Computed values

Task: estimate the HSE06 with spin-orbit coupling result for Bi4MgS7 (#8).
Answer: difference between the direct and fundamental band gaps (HSE06+SOC) 0.07 eV and HSE06 band gap reduction due to spin-orbit coupling 0.61 eV

Task: estimate the r2SCAN result for Lu2Nb3N (#129).
Answer: ρ 9.84 g/cm³, energy above the lowest-energy combination of other phases 37 meV/atom, cohesive energy of the solid 6.11 eV atom⁻¹ and D(E_F) 0.96 per eV per atom

Experimentally, Bi4Ge3O12 (I-43d) has a band gap of 4.1 eV (eulytite, 298 K, approximate value).
Task: estimate the HSE06 result for Bi4Ge3O12 (I-43d).
Answer: calculated VBM–CBM gap 5.0 eV

Q: What does r2SCAN give for Ti3Cr2Si3 (#193)?
A: The largest local moment is 1.24 Bohr magnetons, the volume magnetization μ_0M is 0.00 T, the absolute value of the spin polarization at E_F is 0.00 % and the energy advantage of parallel spin alignment over the best alternative arrangement is -21 meV per magnetic atom.

Q: What does HSE06 give for Mg3B2N4 (#68)?
A: The cell volume per atom is 15 Å³ per atom.

Task: estimate the r2SCAN+rVV10 result for a (110) slab of ordered Tl3CdBr1.5Cl3.5 (#8).
Answer: specific surface energy 0.3 J m-2

Task: estimate the r2SCAN+D4 result for La5Au2Bi3Sb2 (#160).
Answer: cell volume per atom 32 Å³ per atom

Task: estimate the r2SCAN result for RbRu2O6 (#227).
Answer: shear modulus G 83 GPa and tensile modulus 203 GPa